Computed values

We ran r2SCAN+rVV10 on Mg2CdO3 (space group P-3m1) (at 6 GPa) and found that its volume is 10.1 Å^3/atom.
We ran HSE06 on bismuth scandium oxide (space group R3c) and found that its computed band-gap energy is 4.42 eV.
We ran rev-vdW-DF2 on InPbSnI7 (space group Cm) (remark: doubtful) and found that its m_e* is 0.85 m_0.
When Sn2MgCaO6 (space group R3) is calculated with mTASK, the m_e* is 0.41 m_0.
We ran HSE06 on Hg6SeTe5 (space group P3m1) and found that its computed band-gap energy is 0.00 eV.
When ZrNbV4 (space group F-43m) is calculated with r²SCAN (remark: without LO-TO splitting), the ω_max(Γ) is 286 cm⁻¹.
We ran HISS on Al3CoTi2 (space group P4/mmm) (fixed Mn2CoAl3 cell) and found that its density of electronic states g(E) within roughly 0.2 eV on either side of the Fermi level is 0.471 states/eV per atom.
When Li2NaF3 (space group I4/mmm) is calculated with GGA-PBEsol, the m_h* (harmonic average over directions) is 1.914 m_0, the elastic modulus C11 is -818.0 GPa, the elastic modulus C12 is 989.4 GPa, the elastic modulus C13 is 15.79 GPa and the elastic modulus C33 is 93.30 GPa.